First-principles data

Si(001)-(2×1) with all other surface sites capped by H, reaction Si2H6(g) → SiH3* + SiH3* (dissociative adsorption) at the two atoms of one dimer (bare Si and bare Si), A = 2.36 nm² per surface cell | HSE06-D3(BJ)//r²SCAN+rVV10 with a CCSD(T) cluster correction (remark: not checked against measurements) | adsorption energy before reaction (negative if bound) -0.45 eV | reaction energy (from the separated reactants to the product) -2.76 eV